Simulation summary

Crystal & Space group & System & Theory & Remark & Result \\
\hline
Cu$_2$KRbH$_4$ & F-43m, cubic & - & MACE-MPA-0 (machine-learned potential) & - & highest zone-centre vibration of the computed cell 1614 cm⁻¹; Poisson's ratio (Hill average) 0.275; longitudinal speed of sound in a polycrystal 4.334 km/s; transverse speed of sound in a polycrystal 2.416 km/s; elastic Debye temperature 325.8 K \\
NaAsS2 & C2/c & - & r²SCAN & - & formation energy -0.7 eV/atom \\
Mg4PdAu2 & R-3m & (0001) surface, 21.9 Å film & DFT-LDA & doubtful: it includes the strain energy of another functional's geometry & surface energy 0.9 J/m2 \\
Co$_{7}$Ga$_{3}$ & C2/m & - & SevenNet-l3i5 (machine-learned potential) & - & lowest optical phonon at the zone centre (negative if imaginary) 90.18 cm⁻¹ \\
In$_{3}$PSb$_{2}$ & P$\bar{3}$m1 & neutral indium interstitial (In$_{i}$), 24-atom cell, from the pure elements & HSE & doubtful: it includes the strain energy of another functional's geometry & formation energy 1.1 eV \\
Ca2CoPtN & P4/mmm & neutral Co-on-Pt antisite, 30-atom cell & r²SCAN & doubtful & spin polarisation near the Fermi level -51.28 %; net spin moment of the cell 5.212 μB; largest spin moment on one atom 1.956 μB \\
Al$_{3}$As$_{6}$In$_{4}$P & R3m & neutral aluminum antisite on the arsenic site (Al$_{As}$) (site 3 of 6), 42-atom cell, from the pure elements & MACE-MPA-0 (machine-learned potential) & - & formation energy 1.9 eV \\
CuAl2-type NiTa$_{2}$ & - & - & r²SCAN & - & elastic constant C33 409.4 GPa; elastic constant C44 103.8 GPa; Poisson's ratio (Hill average) 0.313; longitudinal speed of sound in a polycrystal 4.910 km/s; transverse speed of sound in a polycrystal 2.563 km/s; elastic Debye temperature 342.8 K \\
AsB$_{4}$P$_{2}$Sb (11$\bar{2}$0) surface & R3m & 8.4 Å film & HSE & - & electron affinity 4.5 eV \\
BaMg2Au & Cmcm & - & r²SCAN & - & volume 28 Å³/atom \\
Ge$_{3}$La$_{2}$Pt & Pmm2 & potassium substitutional on lanthanum (K$_{La}$) (next to 8 Ge and 4 Pt), 1 in 8 & WC & doubtful: it includes the strain energy of another functional's geometry & substitution energy 2.5 eV \\
SiTaTe & P4/nmm & nanosheet, 2 layers & rVV10 & - & work function 4.3 eV \\